formula	space group	theory	isochoric specific heat at 298 K [J/(g K)]
colquiriite-type CrCaLiF6	-	r2SCAN+U	0.865
V2ZnS4	Ima2, orthorhombic	DFT (r2SCAN)	0.523
BIT (Bi4Ti3O12)	Cc, monoclinic	DFT (r2SCAN)	0.324
RhCoF6	P-1, triclinic	r2SCAN+U	0.590
rubidium tetrabromoaurate(III) (RbAuBr4)	P2_1/c, monoclinic	r2SCAN+rVV10	0.241
FeMgGeO4	Imma, orthorhombic	r2SCAN+U	0.596
Fe3B7O14	Cc, monoclinic	r2SCAN+U	0.678
SnHg2Se4	I-4, tetragonal	r2SCAN+rVV10	0.202
V6Cu11O26	P-1, triclinic	DFT (r2SCAN)	0.570
GdKTe2	R-3m, rhombohedral	r2SCAN+rVV10	0.216
VLi2F6	P4_2/mnm, tetragonal	r2SCAN+U	1.01
Bi2WO10Te2	C2/c, monoclinic	r2SCAN+rVV10	0.289
GaInCu2Se4	I-4, tetragonal	DFT (r2SCAN)	0.303
CaAl2Si2-type BaMg2As2	P-3m1	r2SCAN+rVV10	0.349
dilithium tartrate (C4H4Li2O6)	C222_1, orthorhombic	r2SCAN+rVV10	1.13
WNa4O5	P-1, triclinic	DFT (r2SCAN)	0.558